Zn-site-doped ZnTe (F-43m) with 2.8×10²⁰ Al atoms per cm³ (1.56% of that sublattice), ordered neutral dopants, r2SCAN+rVV10 lattice parameters of the pristine host, spin-orbit coupling neglected
functional: LAK on r2SCAN geometries
remark: not checked against measurements
rigid-band Fermi level above the CBM of the pristine host at the same electron density: 0.395 eV
N(E<sub>F</sub>) of the undoped host with rigid bands filled to the same electron concentration: 2.6e+21 per eV per cm³

cubic SrTiO<sub>3</sub> (Pm-3m) with Cl at 2.08% of the O positions and a dopant density of 1.0 × 10²¹ /cm³, without spin-orbit coupling, periodic arrangement of neutral dopant atoms, undoped bulk r2SCAN cell dimensions
functional: TASK on r2SCAN geometries
remark: not checked against measurements; forms that distort the whole host were lower
E<sub>F</sub> relative to the CB edge (undoped host, equal number of excess electrons, jellium countercharge): 0.140 eV

InGaZnO<sub>4</sub>:Re (R3m, 11.1% substitution on the Zn site, [Re] = 1.4×10²¹ cm⁻³), crystal with distinct Ga and Zn layers, neutral supercell doping, frozen undoped r2SCAN lattice, site point group 1, scalar-relativistic (no SOC)
functional: LAK on r2SCAN geometries
remark: not checked against measurements; another form is close in energy, and other methods may prefer it
Fermi level position with respect to the conduction band edge (E<sub>F</sub> − E<sub>c</sub>): 1.160 eV

anatase-phase TiO<sub>2</sub> (space group I41/amd) with 3.12% of the Ti atoms replaced by W (9.1×10²⁰ cm⁻³), without spin-orbit coupling, periodic arrangement of neutral dopant atoms, undoped bulk r2SCAN cell dimensions
functional: r2SCAN
remark: not checked against measurements
rigid-band Fermi level above the CBM of the pristine host at the same electron density: 0.449 eV
N(E<sub>F</sub>) of the undoped host with rigid bands filled to the same electron concentration: 8.6e+21 per eV per cm³

ZnO (P63mc) with P on 6.25% of the Zn sites (2.6×10²¹ cm⁻³), periodic array of neutral dopants, at the undoped r2SCAN lattice, site symmetry m, no spin-orbit coupling
functional: HSE06 on r2SCAN geometries
remark: not checked against measurements
rigid-band Fermi level above the CBM of the pristine host at the same electron density: 1.760 eV
N(E<sub>F</sub>) of the undoped host with rigid bands filled to the same electron concentration: 3.1e+21 per eV per cm³

In-site-doped InSb (F-43m) with 4.5×10²⁰ Si atoms per cm³ (3.12% of that sublattice), ordered neutral dopants, r2SCAN+rVV10 lattice parameters of the pristine host, spin-orbit coupling neglected
functional: LAK on r2SCAN geometries
remark: not checked against measurements
rigid-band Fermi level above the CBM of the pristine host at the same electron density: 0.861 eV
N(E<sub>F</sub>) of the undoped host with rigid bands filled to the same electron concentration: 2.7e+21 per eV per cm³

In2O3 (Ia-3) with Br on 1.04% of the O sites (4.8×10²⁰ cm⁻³), periodic array of neutral dopants, at the undoped r2SCAN lattice, no spin-orbit coupling
functional: LAK on r2SCAN geometries
remark: not checked against measurements
Fermi level position with respect to the conduction band edge (E<sub>F</sub> − E<sub>c</sub>): 0.810 eV

B-site-doped BP (F-43m) with 6.7×10²⁰ C atoms per cm³ (1.56% of that sublattice), without spin-orbit coupling, periodic arrangement of neutral dopant atoms, undoped bulk r2SCAN cell dimensions
functional: HSE06 on r2SCAN geometries
remark: not checked against measurements
rigid-band Fermi level above the CBM of the pristine host at the same electron density: 0.200 eV
N(E<sub>F</sub>) of the undoped host with rigid bands filled to the same electron concentration: 5.2e+21 per eV per cm³

Ga-site-doped GaSb (F-43m) with 5.5×10²⁰ Sn atoms per cm³ (3.12% of that sublattice), ordered neutral dopants, r2SCAN+rVV10 lattice parameters of the pristine host, spin-orbit coupling neglected
functional: r2SCAN
remark: not checked against measurements
rigid-band Fermi level above the CBM of the pristine host at the same electron density: 0.544 eV
N(E<sub>F</sub>) of the undoped host with rigid bands filled to the same electron concentration: 3e+21 per eV per cm³

ZnO:As (P6_3mc, N_As = 5.9×10²⁰ cm⁻³, substitutional on 1.39% of the Zn sublattice), dopants neutral and periodically arranged, cell fixed at undoped r2SCAN, Wyckoff site symmetry m, no SOC
functional: r2SCAN
remark: not checked against measurements; another form is close in energy, and other methods may prefer it
E<sub>F</sub> relative to the CB edge (undoped host, equal number of excess electrons, jellium countercharge): 0.872 eV

F_O-doped cubic SrTiO<sub>3</sub> (Pm-3m) at 1.23% O-site occupancy (6.2×10^20 cm^-3), without spin-orbit coupling, periodic arrangement of neutral dopant atoms, undoped bulk r2SCAN cell dimensions
functional: TASK on r2SCAN geometries
remark: not checked against measurements; forms that distort the whole host were lower
Fermi level position with respect to the conduction band edge (E<sub>F</sub> − E<sub>c</sub>): 0.101 eV

InGaZnO<sub>4</sub> (R3m) doped with silicon to 4.9×10²⁰ atoms/cm³ (4% of the gallium sites), crystal with separate Ga and Zn layers, neutral dopants in a periodic supercell, undoped r2SCAN lattice parameters, without SOC
functional: LAK on r2SCAN geometries
remark: not checked against measurements
Fermi level position with respect to the conduction band edge (E<sub>F</sub> − E<sub>c</sub>): 0.762 eV

wurtzite CdSe (P6₃mc) in which 2.78% of the Cd sites hold In, a dopant density of 4.9×10²⁰ cm⁻³, ordered neutral dopants, r2SCAN+rVV10 lattice parameters of the pristine host, spin-orbit coupling neglected
functional: TASK on r2SCAN geometries
remark: not checked against measurements
Fermi level position with respect to the conduction band edge (E<sub>F</sub> − E<sub>c</sub>): 0.838 eV

Se-substituted 3C-SiC (F-43m, 1.56% of the C sublattice, dopant concentration 7.6×10²⁰ cm⁻³), without spin-orbit coupling, periodic arrangement of neutral dopant atoms, undoped bulk r2SCAN cell dimensions
functional: TASK on r2SCAN geometries
remark: not checked against measurements
rigid-band Fermi level above the CBM of the pristine host at the same electron density: 0.688 eV
N(E<sub>F</sub>) of the undoped host with rigid bands filled to the same electron concentration: 3.7e+21 per eV per cm³

Zn<sub>2</sub>SnO<sub>4</sub> (P<sub>4122</sub>) doped with Ce on 3.12% of the Zn sites (7.7×10²⁰ cm⁻³), periodic neutral impurity centers, 4 O in the first coordination shell, pristine r2SCAN lattice vectors, non-SOC calculation
functional: LAK on r2SCAN geometries
remark: not checked against measurements; the relaxation didn't fully converge
rigid-band Fermi level above the CBM of the pristine host at the same electron density: 0.945 eV
N(E<sub>F</sub>) of the undoped host with rigid bands filled to the same electron concentration: 1.5e+21 per eV per cm³

InN (P63mc) with Te on 2.78% of the N sites (8.9×10²⁰ cm⁻³), periodic array of neutral dopants, at the undoped r2SCAN lattice, no spin-orbit coupling
functional: r2SCAN
remark: not checked against measurements
E<sub>F</sub> relative to the CB edge (undoped host, equal number of excess electrons, jellium countercharge): 1.585 eV

InN (hexagonal, P63mc) with 6.25% S occupancy on the N site (2.0×10²¹ cm⁻³), without spin-orbit coupling, periodic arrangement of neutral dopant atoms, undoped bulk r2SCAN cell dimensions
functional: HSE06 on r2SCAN geometries
remark: not checked against measurements
rigid-band Fermi level above the CBM of the pristine host at the same electron density: 2.099 eV
N(E<sub>F</sub>) of the undoped host with rigid bands filled to the same electron concentration: 2.7e+21 per eV per cm³

MgZnO<sub>2</sub> in space group Pmc2₁ doped to 1.3×10²¹ cm⁻³ with Ce on the Zn sublattice (6.25% of sites), atomically ordered alloy, neutral dopants on a regular lattice, r2SCAN cell of the dopant-free crystal, SOC off
functional: r2SCAN
remark: not checked against measurements; dopant states pin the Fermi level, so the carrier count is an estimate
Fermi level position with respect to the conduction band edge (E<sub>F</sub> − E<sub>c</sub>): 0.947 eV

S-doped InAlP<sub>2</sub> (P4̅m2), 1.56% S_P, 3.4×10²⁰ cm⁻³, atomically ordered alloy, neutral dopants on a regular lattice, r2SCAN cell of the dopant-free crystal, SOC off
functional: TASK on r2SCAN geometries
remark: not checked against measurements; the band is ill-defined at some k-points; the sampled k-points may miss some valleys
Fermi level position with respect to the conduction band edge (E<sub>F</sub> − E<sub>c</sub>): 0.036 eV

Cl_S-doped cubic ZnS (F-43m) at 3.12% S-site occupancy (8.0×10^20 cm^-3), without spin-orbit coupling, periodic arrangement of neutral dopant atoms, undoped bulk r2SCAN cell dimensions
functional: LAK on r2SCAN geometries
remark: not checked against measurements; the sampled k-points may miss some valleys
Fermi level position with respect to the conduction band edge (E<sub>F</sub> − E<sub>c</sub>): 0.893 eV

InAlP<sub>2</sub> (P-4m2) with S replacing 6.25% of the P atoms, i.e. 1.4×10²¹ S atoms per cm³, atomically ordered alloy, neutral dopants on a regular lattice, r2SCAN cell of the dopant-free crystal, SOC off
functional: r2SCAN
remark: not checked against measurements; the sampled k-points may miss some valleys
E<sub>F</sub> relative to the CB edge (undoped host, equal number of excess electrons, jellium countercharge): 0.383 eV

cubic SrTiO<sub>3</sub> (Pm-3m) with H at 2.08% of the O positions and a dopant density of 1.0 × 10²¹ /cm³, without spin-orbit coupling, periodic arrangement of neutral dopant atoms, undoped bulk r2SCAN cell dimensions
functional: HSE06 on r2SCAN geometries
remark: not checked against measurements
E<sub>F</sub> relative to the CB edge (undoped host, equal number of excess electrons, jellium countercharge): 0.178 eV

InGaZnO<sub>4</sub>:B (R3m, 11.1% substitution on the Zn site, [B] = 1.4×10²¹ cm⁻³), non-SOC calculation, crystal with distinct Ga and Zn layers, ordered array of charge-neutral dopants, local symmetry C<sub>s</sub>, undoped lattice constants from r2SCAN
functional: HSE06 on r2SCAN geometries
remark: not checked against measurements; another form is close in energy, and other methods may prefer it
rigid-band Fermi level above the CBM of the pristine host at the same electron density: 1.329 eV
N(E<sub>F</sub>) of the undoped host with rigid bands filled to the same electron concentration: 2e+21 per eV per cm³

wurtzite CdSe (P6₃mc) in which 1.39% of the Se sites hold Cl, a dopant density of 2.4×10²⁰ cm⁻³, ordered neutral dopants, r2SCAN+rVV10 lattice parameters of the pristine host, spin-orbit coupling neglected
functional: r2SCAN
remark: not checked against measurements
Fermi level position with respect to the conduction band edge (E<sub>F</sub> − E<sub>c</sub>): 0.802 eV

HfS<sub>2</sub> (P-3m1) with 1.04% of the S sites occupied by Br (3.1×10²⁰ cm⁻³), layered crystal in bulk form, neutral dopant superlattice, r2SCAN+rVV10 cell parameters of the undoped host, SOC excluded
functional: TASK on r2SCAN+rVV10 geometries
remark: not checked against measurements
rigid-band Fermi level above the CBM of the pristine host at the same electron density: 0.074 eV
N(E<sub>F</sub>) of the undoped host with rigid bands filled to the same electron concentration: 6.8e+21 per eV per cm³

AlP (F-43m) with S on 3.12% of the P sites (7.6×10²⁰ cm⁻³), periodic array of neutral dopants, at the undoped r2SCAN lattice, no spin-orbit coupling
functional: LAK on r2SCAN geometries
remark: not checked against measurements
E<sub>F</sub> relative to the CB edge (undoped host, equal number of excess electrons, jellium countercharge): 0.324 eV

InGaZnO<sub>4</sub> (R3m) doped with boron to 7.7×10²⁰ atoms/cm³ (6.25% of the zinc sites), non-SOC calculation, crystal with distinct Ga and Zn layers, ordered array of charge-neutral dopants, local symmetry C<sub>s</sub>, undoped lattice constants from r2SCAN
functional: LAK on r2SCAN geometries
remark: not checked against measurements; another form is close in energy, and other methods may prefer it
E<sub>F</sub> relative to the CB edge (undoped host, equal number of excess electrons, jellium countercharge): 0.973 eV